First-principles data

| formula | case | method | length of the new Al-O bond in the product [Å] |
|---|---|---|---|
| α-cristobalite SiO2(101) terminated by 4.9 non-geminal single silanol groups per nm² | reaction O-AlCl2* + H2O → O-AlCl(OH)* + HCl (co-reactant's ligand exchange; following O-H* + AlCl3 → O-AlCl2* + HCl; the grafted Al is bonded to one O and one OH of the surface), 1.63 nm² supercell | r2SCAN+rVV10 | 1.73 |
| hydroxylated α-Al2O3(0001), with 15.3 bridging OH per nm² | reaction O-H* + O-AlEt2* → (O)2AlEt* + C2H6 (later ligand exchange; following O-H* + AlEt3 → O-AlEt2* + C2H6; the grafted Al is bonded to one O and one OH of the surface), 1.37 nm² cell | r2SCAN+rVV10 | 1.75 |